First-principles data

Formula  Symmetry  Method  Shear modulus [GPa]  E [GPa]
NbFeP  Pnma, #62  DFT (r2SCAN)  150  379